r2SCAN+rVV10 predicts that WOI2 (space group C2/m) has a calculated density of 6.84 g/cm3, a decomposition energy (negative if stable) of 145 meV atom⁻¹, an energy of cohesion of 4.32 eV/atom and a DOS at EF of 0.27 per eV per atom.